(101) face of α-cristobalite (SiO2) bearing 4.9 single silanols (≡Si–OH) per square nanometre, reaction Si-O-H* + InMe3 → Si-O-InMe2* + CH4 (next cycle's ligand exchange; following O-H* + SiCl4 → O-SiCl3* + HCl and then O-SiCl3* + H2O → O-SiCl2(OH)* + HCl and then O-SiCl2(OH)* + H2O → O-SiCl(OH)2* + HCl and then O-SiCl(OH)2* + H2O → O-Si(OH)3* + HCl; the grafted Si is bonded to one O of the surface), simulation cell of area 1.63 nm² by transition-state theory on r2SCAN+rVV10 (remark: this method missed its lab check on barriers) => log10(kf/s⁻¹) at 300 °C starting from the adsorbed pre-reaction complex 8.0, log10(kf/s⁻¹) at 400 °C starting from the adsorbed pre-reaction complex 8.7
OH/NH-terminated β-Si3N4(0001) (6.0 and 6.0 nm⁻², respectively), etch step (*N)2(*NH)SiF + HF(g) + NH3(g) → (*N)2SiF2···*NH2 + NH3(g) (HF adding across the Si-N back bond (to *NH), with NH3 as the proton's relay), cell area 1.50 nm² by transition-state theory on HSE06-D3(BJ)//r2SCAN+rVV10 (remark: r2SCAN+rVV10 missed its lab check on barriers; a lower path may exist; the surface is metastable, as it has a lower form) => log10 of the rate coefficient in s⁻¹ for crossing the activation barrier from the adsorbed state, 25 °C -15.5, log10 of the rate coefficient in s⁻¹ for crossing the activation barrier from the adsorbed state, 250 °C -3.5, log10 of the rate coefficient in s⁻¹ for crossing the activation barrier from the adsorbed state, 600 °C 3.0